When AuMgS4ScSi (R-3) is calculated with r2SCAN+rVV10, the energy of formation is -1.2 eV per atom.
When AgBiCu (P1) is calculated with r2SCAN+rVV10, the energy of formation is 0.0 eV per atom.
When Bi2Co2O5 (Pc) is calculated with r2SCAN+U+rVV10, the energy of formation is -1.2 eV per atom.
We ran r2SCAN+rVV10 on Al2Te5Ti (P63/mmc) and found that its energy of formation is -0.5 eV per atom.
When LiNV (F-43m) is calculated with r2SCAN, the energy of formation is -0.6 eV per atom.
We ran r2SCAN on MgMoN6W2 (R3m) and found that its energy of formation is -0.7 eV per atom.
When CoGa2Se3 (Pm) is calculated with r2SCAN+rVV10, the energy of formation is -0.5 eV per atom.
When In2Mg2O5 (P1) (no spin) is calculated with r2SCAN+U, the energy of formation is -2.4 eV per atom.